Simulation summary

* alpha-OTi, -1% biaxial strain in the (001) plane: SevenNet-l3i5 (machine-learned potential) strain energy 1.816 meV per atom, average in-plane normal stress (+ tensile, − compressive) -2.679 GPa